Simulation summary

* RhBiS2 (space group R-3m, No. 166), Mn atom occupying a Rh lattice site (Mn_Rh), 14.3% Mn: hybrid DFT (HSE06) mean density of states in a window of roughly ±0.4 eV centred on EF 0.196 states/eV per atom, spin polarization near EF 28.64 %, total spin magnetic moment of the cell 4.352 μB, largest single-site spin moment (m_max) 4.314 μB
* ScHfPd6 (space group P4/mmm): vdW-DF2 (remark: doubtful) mean density of states in a window of roughly ±0.4 eV centred on EF 0.284 states/eV per atom
* Ca5Hg3 (space group Fmmm, No. 69): hybrid DFT (HSE06) mean density of states in a window of roughly ±0.4 eV centred on EF 0.670 states/eV per atom
* Ta2Nb3Ru5 (space group P2/m), Hf substituting for Ta, 1 in 6: r2SCAN+SOC mean density of states in a window of roughly ±0.4 eV centred on EF 0.569 states/eV per atom
* Pt4Cu (space group C2/m): HISS (remark: doubtful: the average over energy may be far from the value at the Fermi level itself, and can even change the other way) mean density of states in a window of roughly ±0.4 eV centred on EF 0.514 states/eV per atom
* ZrNiCuSi2 (space group I-4m2, No. 119): rev-vdW-DF2 mean density of states in a window of roughly ±0.4 eV centred on EF 0.303 states/eV per atom
* NbW3Se4Te4 (space group P3m1, No. 156), neutral Te vacancy defect (v_Te) (site 3 of 4), 36-atom cell: DFT (r2SCAN) mean density of states in a window of roughly ±0.4 eV centred on EF 0.176 states/eV per atom
* AgCuAu2Sn2 (space group Cmme, No. 67): hybrid DFT (HSE06) mean density of states in a window of roughly ±0.4 eV centred on EF 0.273 states/eV per atom